Computed values

Experimentally, unstrained NiO (rhombohedral, R-3m) has an ordered moment of 2 μB (for Ni, neutron diffraction). Experimentally, unstrained NiO (rocksalt, Fm-3m) has a hole mass of 6 m_e. PBEsol+U predicts that NiO (No. 166) (-0.75% axial strain in the [1-100] direction) has a hole effective mass (harmonic mean over directions) of 0.912 m₀, a maximum atom-resolved spin moment of 1.716 Bohr magnetons, a strain energy Es of 0.477 meV per atom and a uniaxial stress (tension positive) of -2.007 GPa.
In experiments on unstrained NiAl3 (ε, Pnma), the density is 3.95 g/cm³. r2SCAN gives NiAl3 (No. 47) (biaxial ε∥ = -0.8%, (010) plane) a lattice parameter along the a axis of 2.743 Å, a unit-cell parameter b of 3.652 Å, a unit cell dimension c of 5.438 Å, a density of 4.257 g/cm3, an average nearest-neighbor distance of 2.603 Å and a d_min(Ni–first shell) of 2.615 Å.